First-principles data

formula  symmetry  expt.  method  result
triclinic Li2Ca4Si4O13  P-1  -  r²SCAN shifted to the HSE06 gap  principal refractive index at 589 nm (17° from b) 1.64; refractive index nearly perpendicular to (100) at a wavelength of 589 nm 1.65; n (λ = 589 nm, E at 35° to c) 1.66
alpha-CoSO4  -  -  r²SCAN+U shifted to the HSE06 gap  a-axis refractive index at 589 nm 1.72; refractive index along the b axis at 589 nm 1.75; c-axis refractive index at 589 nm 1.74
monoclinic CuBeGaSe3  Cm  -  r²SCAN shifted to the HSE06 gap  refractive index along the b axis at 589 nm 2.90; n(589 nm) at 51° from the a axis 2.90; n (λ = 589 nm, E at 25° to c) 2.97
HfNBr  Pmmn  -  r²SCAN+rVV10 shifted to the HSE06 gap  a-axis refractive index at 589 nm 2.46; refractive index along the b axis at 589 nm 2.34; c-axis refractive index at 589 nm 2.16
NaLi2UCl6  R3  -  r²SCAN+U shifted to the HSE06 gap  ordinary index n_o at 589 nm (E ⊥ c) 1.77; c-axis refractive index at 589 nm 1.76
body-centered orthorhombic BeH2  -  BeH2 (phase not stated): refractive index = 1.648 (at 589 nm)  r²SCAN shifted to the HSE06 gap  a-axis refractive index at 589 nm 1.75; refractive index along the b axis at 589 nm 1.77; c-axis refractive index at 589 nm 1.75
InRhF6  R-3  -  r²SCAN shifted to the HSE06 gap  ordinary index n_o at 589 nm (E ⊥ c) 1.66; c-axis refractive index at 589 nm 1.68
Tl3FeF6  P21/c  -  r²SCAN+U shifted to the HSE06 gap  a-axis refractive index at 589 nm 1.86; refractive index n for 589 nm light polarised normal to (001) 1.90; refractive index along the b axis at 589 nm 1.93
rhombohedral SrGe7P12  R-3  -  r²SCAN shifted to the HSE06 gap  ordinary index n_o at 589 nm (E ⊥ c) 4.30; c-axis refractive index at 589 nm 3.90
orthorhombic Ga2AlN3  Imm2  -  r²SCAN shifted to the HSE06 gap  a-axis refractive index at 589 nm 2.20; refractive index along the b axis at 589 nm 2.21; c-axis refractive index at 589 nm 2.21
Ni2MnBr6  C2/m  -  r²SCAN+U+rVV10 shifted to the HSE06 gap  n(589 nm) at 28° from the a axis 2.04; refractive index along the b axis at 589 nm 2.13; n (λ = 589 nm, E at 44° to c) 2.13
triclinic AmS2O9  P-1  -  r²SCAN shifted to the HSE06 gap  principal refractive index at 589 nm (9° from b) 1.74; n(589 nm) at 40° from the a axis 1.83; n (λ = 589 nm, E at 49° to c) 1.91
rhombohedral Ba2ThP2N6  R-3m  -  r²SCAN shifted to the HSE06 gap  ordinary index n_o at 589 nm (E ⊥ c) 2.39; c-axis refractive index at 589 nm 2.10
monoclinic ordered CeI0.5Cl2.5  Pm  -  r²SCAN+U shifted to the HSE06 gap  n(589 nm) at 3° from the a axis 1.87; refractive index (589 nm, nearly ⊥ ab plane) 1.90; refractive index along the b axis at 589 nm 1.93
triclinic Li8Mn4O11  P1  -  r²SCAN+U shifted to the HSE06 gap  principal refractive index at 589 nm (19° from b) 2.10; n(589 nm) at 9° from the a axis 2.24; refractive index (589 nm, nearly ⊥ ab plane) 2.27
trigonal BiPoBr  P3m1  -  r²SCAN+rVV10 shifted to the HSE06 gap  ordinary index n_o at 589 nm (E ⊥ c) 4.65; c-axis refractive index at 589 nm 3.82
trigonal CsRbIrF6  P312  -  r²SCAN shifted to the HSE06 gap  ordinary index n_o at 589 nm (E ⊥ c) 1.49; c-axis refractive index at 589 nm 1.47
MnZrSnO6  P42nm  -  r²SCAN+U shifted to the HSE06 gap  ordinary index n_o at 589 nm (E ⊥ c) 2.30; c-axis refractive index at 589 nm 2.42
orthorhombic KNaS  Pnma  -  r²SCAN shifted to the HSE06 gap  a-axis refractive index at 589 nm 1.91; refractive index along the b axis at 589 nm 1.91; c-axis refractive index at 589 nm 1.93
KSb2Se4  P-1  -  r²SCAN+rVV10 shifted to the HSE06 gap  n(589 nm) at 10° from the a axis 3.54; n (λ = 589 nm, E at 36° to c) 4.03; principal refractive index at 589 nm (33° from b) 4.64
monoclinic Ca2BiF  P2_1/c  -  r²SCAN+rVV10 shifted to the HSE06 gap  refractive index along the b axis at 589 nm 3.53; n(589 nm) at 9° from the a axis 3.46; refractive index (589 nm, nearly ⊥ ab plane) 3.89
monoclinic NaTlBaO3  C2/c  -  r²SCAN shifted to the HSE06 gap  refractive index nearly perpendicular to (100) at a wavelength of 589 nm 2.09; n (λ = 589 nm, E at 6° to c) 2.14; refractive index along the b axis at 589 nm 2.22
monoclinic BaGaSb3  Cc  -  r²SCAN+rVV10 shifted to the HSE06 gap  refractive index along the b axis at 589 nm 4.15; n(589 nm) at 13° from the a axis 3.80; n (λ = 589 nm, E at 10° to c) 4.83
monoclinic Zn2HfF8  C2/m  -  r²SCAN shifted to the HSE06 gap  refractive index (589 nm, nearly ⊥ ab plane) 1.51; refractive index along the b axis at 589 nm 1.53; n(589 nm) at 4° from the a axis 1.53
C17H14BFN2O2  P21  -  r²SCAN+rVV10 shifted to the HSE06 gap  n (λ = 589 nm, E at 14° to c) 1.83; n(589 nm) at 13° from the a axis 2.18; refractive index along the b axis at 589 nm 2.30
Bi6Ti3MoO18  P1  -  r²SCAN shifted to the HSE06 gap  n (λ = 589 nm, E at 45° to c) 2.48; principal refractive index at 589 nm (44° from b) 2.52; n(589 nm) at 6° from the a axis 2.57
monoclinic NaCaAlF6·H2O  C2/c  refractive index = 1.413 (pachnolite, single crystal, at 589 nm, optically anisotropic)  r²SCAN shifted to the HSE06 gap  refractive index along the b axis at 589 nm 1.42; n (λ = 589 nm, E at 53° to c) 1.42; n(589 nm) at 16° from the a axis 1.43
monoclinic Cs2Rb2PtO4  C2/m  -  r²SCAN shifted to the HSE06 gap  n(589 nm) at 33° from the a axis 1.66; n (λ = 589 nm, E at 56° to c) 2.19; principal refractive index at 589 nm (22° from b) 2.25
tetragonal Tl3SbBr6  P4_2/m  -  r²SCAN+rVV10 shifted to the HSE06 gap  ordinary index n_o at 589 nm (E ⊥ c) 2.63; c-axis refractive index at 589 nm 2.57
monoclinic ScSb3S6  P2_1/m  -  r²SCAN+rVV10 shifted to the HSE06 gap  n(589 nm) at 31° from the a axis 3.46; refractive index along the b axis at 589 nm 3.71; n (λ = 589 nm, E at 39° to c) 3.80
orthorhombic MgBeO2  Pna2_1  -  r²SCAN shifted to the HSE06 gap  a-axis refractive index at 589 nm 1.67; refractive index along the b axis at 589 nm 1.67; c-axis refractive index at 589 nm 1.68
triclinic LaB2O4Cl  P-1  -  r²SCAN shifted to the HSE06 gap  n (λ = 589 nm, E at 11° to c) 1.74; principal refractive index at 589 nm (42° from b) 1.77; n(589 nm) at 25° from the a axis 1.78